Q: What does GGA-PBEsol give for YVO$_{4}$ (I4$_{1}$/amd) (+3% uniaxial strain along [110])?
A: The average Poisson strain is -1.233 %.

Q: What does LDA give for ScIn$_{3}$O$_{6}$ (R3) (+2% uniaxial strain along [11-20])?
A: The average Poisson strain is -0.710 %.

Q: What does PBE+D3(BJ) give for ordered W$_{0.5}$Mo$_{0.5}$S$_{2}$ (P$\bar{6}$m2) (-2% uniaxial strain along [11-20])?
A: The average Poisson strain is 0.340 %.

Task: estimate the GGA-PBEsol result for rutile GeO$_{2}$ (-1.5% uniaxial strain along [001]).
Answer: average Poisson strain 0.548 %

Task: estimate the GGA-PBE result for TiMoN$_{2}$ (P$\bar{3}$m1) (+3% uniaxial strain along [1-100]).
Answer: average Poisson strain -0.652 %

Q: What does GGA-PBE give for 2H-SiC (-3% uniaxial strain along [1-100])?
A: The average Poisson strain is 0.443 %.

Task: estimate the LDA result for GaAl$_{3}$P$_{3}$As (R3m) (+2.4% uniaxial strain along [0001]).
Answer: average Poisson strain -0.475 %

Q: What does GGA-PBE give for InAlSb2 (R3m) (-1% uniaxial strain along [0001])?
A: The average Poisson strain is 0.220 %.